We ran PET-OMat-S (machine-learned potential) on PdNiSn₂ (Pmc2₁, No. 26) (ε = +3% along [010], all other strain components zero) and found that its energy relative to the unstrained cell is 4.944 meV/atom and its uniaxial stress, positive in tension is 2.682 GPa.

When MnBi (P6₃/mmc, No. 194) is calculated with PBEsol, the net moment is 1.74 μB per atom. In experiments on it, the saturation moment per atom is 1.98 μB (NiAs type, annealed above 200 C).

When full-Heusler NbFe₂Al (Fm-3m, No. 225) (+1.5% biaxial strain in (001), no Poisson relaxation) is calculated with PBE, the lowest optical phonon at the zone centre (negative if imaginary) is 212.8 cm⁻¹.

When Mg₅ZnO₆ (C2/m, No. 12) (+2% biaxial strain in (001), no Poisson relaxation) is calculated with PBE, the hole mass (harmonic mean over directions) is 1.691 m_e, the energy relative to the unstrained cell is 8.511 meV/atom and the mean in-plane stress, positive in tension is 7.103 GPa.